Calculated properties

## orthorhombic nickel monosilicide (NiSi) [Pnma], He in an interstitial position, most stable site, He next to 4 Si and 6 Ni
DFT-r2SCAN results
nearest He–Si separation: 2.03 angstrom
nearest He–Ni separation: 2.11 angstrom
distance between the He atom and the closest Si site of the perfect lattice: 1.88 angstrom